{"formula": "Mo(110), with half a layer of O in threefold hollows (2×1)", "case": "surface Mo atom (bonded to O and 10 Mo, and to In of the adsorbate; 1.1 Å below the adsorbate-free surface's top heavy atom) beside reacted InMe3 (split into CH3In (on Mo) and 2 × CH3 (on Mo)), coverage 0.89 per nm²", "xc": "r2SCAN+rVV10", "remark": "other products may be lower", "bond length d(Mo-O) [Å]": 2.06, "shortest Mo–Mo bond length [Å]": 2.66, "longest Mo–Mo bond length [Å]": 3.23, "Mo–In bond length to the adsorbate [Å]": 2.84}